Simulation summary

| Formula | Space group | System | Method | Remark | Log10 of the equilibrium pairing constant (the pairs' concentration over the product of the lone atoms', all per host atom, in dilute solution at 100 °C) | Log10 of the equilibrium pairing constant (the pairs' concentration over the product of the lone atoms', all per host atom, in dilute solution at 400 °C) |
|---|---|---|---|---|---|---|
| orthorhombic nickel monosilicide | #62 | N-O pair (both atoms off-center substitutionals on Ni sites), MnP structure, 96-atom host supercell | PBEsol on rescaled r²SCAN geometries | not checked against measurements; may include binding to the vacancies beside the guests; the two sharing one site, which wasn't tried, may be lower; the interaction reaches far, so further shells and periodic images may matter; only an order of magnitude, with no vibrational entropy | 22.2 | 12.4 |
| cubic copper | #225 | Rh_Cu + H_i defect complex, 108-atom host supercell | RPBE on rescaled r²SCAN geometries | not checked against measurements; only an order of magnitude, with no vibrational entropy | 4.2 | 2.7 |
| cubic aluminum | #225 | complex of substitutional Ru_Al with off-centre F_Al, 108-atom host supercell | RPBE on rescaled r²SCAN geometries | not checked against measurements; may include binding to the vacancy beside F; may not be converged with the k-mesh; only an order of magnitude, with no vibrational entropy | 2.0 | 1.4 |
| Ru | P63/mmc | Mg-O pair (Mg on Ru's site and interstitial O), 96-site supercell | PBEsol on rescaled r²SCAN geometries | not checked against measurements; only an order of magnitude, with no vibrational entropy | 14.6 | 8.1 |